B2Ba2MnO6 [C2/m] (spins alternating (001) planes) was studied in DFT-r2SCAN, where its net magnetization equals 0.00 μB per atom.

AlMnSc [Imma] was studied in DFT-r2SCAN, where its net magnetization equals 0.00 μB per atom.